Computed values

formula  symmetry  case  theory  result
LiZrSe2  -  thin film exposing the (11-20) face, roughly 11 Å in thickness, outermost Se sites occupied by S  DFT (PBEsol)  density of states within about 0.2 eV of the Fermi level 0.385 states/eV per atom
PdNiZnIn  F-43m  (110) surface, 8.7 Å film  DFT (PBEsol)  density of states within about 0.2 eV of the Fermi level 0.508 states/eV per atom
TiTaAl4  Cmcm  (010) surface plane, t_film = 18.2 Å  HSE06 hybrid DFT  density of states within about 0.2 eV of the Fermi level 0.334 states/eV per atom
BaAg2Zn2  I4/mmm  -  DFT (PBEsol)  density of states within about 0.2 eV of the Fermi level 0.450 states/eV per atom; shear modulus (Hill average) 14.16 GPa; Young's modulus (Hill average) 39.10 GPa; elastic constant C11 86.43 GPa; elastic constant C12 27.11 GPa; elastic constant C13 49.00 GPa